| Crystal | Method | Remark | ΔEf [CH4(g)/NH3(g)/SiH4(g)/H2(g) reference] [eV] |
|---|---|---|---|
| SiHN(C(CH3)(NCH3))(CH3) adsorbed on Ni(111) | r2SCAN+rVV10//rev-vdW-DF2 | the same calculation in rev-vdW-DF2 missed its lab check | 2.38 |